DFT results

The 193Ir Mössbauer spectrum of VMoRhIr (space group #47) was studied in r²SCAN, where its isomer shift at Ir nuclei with respect to a metallic Ir absorber equals 1.45 mm/s.
Within r²SCAN, the 193Ir Mössbauer spectrum of SrCa6Ir (space group #15) is found to have an isomer shift at Ir nuclei with respect to a metallic Ir absorber of 3.03 mm/s.
The 193Ir Mössbauer spectrum of Ir2CuSn4 (space group #166) was studied in r²SCAN, where its isomer shift at Ir nuclei with respect to a metallic Ir absorber equals 0.07 mm/s.
The 193Ir Mössbauer spectrum of MgIrCuGa (space group F-43m) was studied in r²SCAN, where its isomer shift at Ir nuclei with respect to a metallic Ir absorber equals 0.44 mm/s and its quadrupolar splitting for Ir equals 0.00 mm/s.
The 193Ir Mössbauer spectrum of BiMgIrO6 (space group #163) was studied in r²SCAN, where its isomer shift at Ir nuclei with respect to a metallic Ir absorber equals 0.59 mm/s.
The 193Ir Mössbauer spectrum of Hf5Mn4Ir (space group P4/mmm) was studied in r²SCAN, where its isomer shift at Ir nuclei with respect to a metallic Ir absorber equals 1.18 mm/s.
Within r²SCAN, the 193Ir Mössbauer spectrum of Sc2IrAg (space group #225) is found to have an isomer shift at Ir nuclei with respect to a metallic Ir absorber of 1.94 mm/s and a quadrupolar splitting for Ir of 0.00 mm/s.
The 193Ir Mössbauer spectrum of Hf2Fe2CoIrAl2 (space group P-4m2) was studied in r²SCAN, where its isomer shift at Ir nuclei with respect to a metallic Ir absorber equals 0.85 mm/s.